formula  case  method  remark  shortest W–Cl bond [Å]  longest W–Cl bond length [Å]  adsorbate–surface W–O bond length [Å]  distance from W to the nearest surface Ru atom [Å]  length of the longest bond from tungsten to surface ruthenium [Å]  vertical position with respect to the top non-H surface atom prior to adsorption [Å]
(2×2)-O/Ru(0001) (0.25 ML, hcp hollow)  W atom (in Cl4W; bonded to 4 Cl, and to O and 2 Ru of the surface) of reacted WCl6 (split into Cl4W (on O and Ru) and 2 × Cl (on Ru)), surface coverage 0.99 nm⁻²  r²SCAN+rVV10  other products may be lower  2.33  2.75  1.75  2.53  2.84  1.0